ωB97M-V without VV10//ωB97X-D3(BJ) gives gaseous SiH2Cl (name: chlorosilyl radical) (remark: not checked against measurements) a mean static electronic polarizability volume α′ of 6.79 Å3.
ωB97M-V without VV10//ωB97X-D3(BJ) gives gaseous WO2Me2 (name: dimethyldioxotungsten) (remark: not checked against measurements) a mean static electronic polarizability volume α′ of 10.5 Å3.
ωB97M-V without VV10//ωB97X-D3(BJ) gives gaseous InMe2(SiMe3) (name: dimethyl(trimethylsilyl)indium) (remark: not checked against measurements) a mean static electronic polarizability volume α′ of 20.0 Å3.
ωB97M-V without VV10//ωB97X-D3(BJ) gives gaseous Hf(MeCp)2 (name: bis(methylcyclopentadienyl)hafnium) (remark: not checked against measurements; a ground state's spin is unsure) a mean static electronic polarizability volume α′ of 27.5 Å3.
ωB97M-V without VV10//ωB97X-D3(BJ) gives gaseous HfCl(NH2)3 (name: triamidochlorohafnium) (remark: not checked against measurements) a mean static electronic polarizability volume α′ of 12.3 Å3.
ωB97M-V without VV10//ωB97X-D3(BJ) gives gaseous RhI(CO)2 (name: dicarbonyliodorhodium) (remark: not checked against measurements) a mean static electronic polarizability volume α′ of 15.5 Å3.
ωB97M-V without VV10//ωB97X-D3(BJ) predicts that gaseous PdCp(NH2) (name: amido(cyclopentadienyl)palladium) (remark: not checked against measurements) has a mean static electronic polarizability volume α′ of 15.7 Å3.
ωB97M-V without VV10//ωB97X-D3(BJ) predicts that gaseous (SiH3)2O (name: disiloxane) (remark: not checked against measurements) has a mean static electronic polarizability volume α′ of 8.41 Å3.